Computed values

[DFT-PBEsol] Mg6LaHf (space group P4/mmm): lowest optical-branch frequency at the BZ center (negative for an imaginary mode) = 40.10 cm-1, ab-plane electron-phonon resistivity at 300 K = 32.96 μΩ-cm, phonon-limited electrical resistivity ρc at 300 K = 28.40 μΩ-cm, electron-phonon coupling constant λ = 0.334, electron mean free path at 300 K = 6.521 nm
[DFT-PBEsol] trigonal SnGeSi4 (space group No. 156), under uniaxial strain of +1.6% in the [0001] direction, other dimensions fixed (remark: without LO-TO splitting): highest optical phonon frequency at Γ = 467 cm-1
[AM05] Zr2NiP (space group Amm2): heat of formation = -1.07 eV per atom
[HSE06+D3(BJ)] Zr3S2Se4 (space group P3m1), on the lattice of Ti3S2Se4: calculated band gap = 0.00 eV
[DFT (LDA)] monoclinic Sc6Bi2SbS3 (space group No. 12), [010] axis strained uniaxially by +1.6%: volume per atom = 20.5 Å³ per atom
[PET-MAD-S 1.6 (machine-learned potential)] tetragonal MgIn2Se4 (magnesium indium selenide) (space group No. 121), +1.6% biaxial (110) strain at constant perpendicular cell length (remark: without LO-TO splitting): highest optical phonon frequency at Γ = 276 cm-1
[DFT-HSE06] TaGe (space group P-6m2): DOS near EF (about ±0.2 eV) = 0.322 states/eV per atom, average Fermi velocity = 8.162 10⁵ m/s
[HISS] orthorhombic MgHgS2 (space group No. 31): calculated band gap = 3.37 eV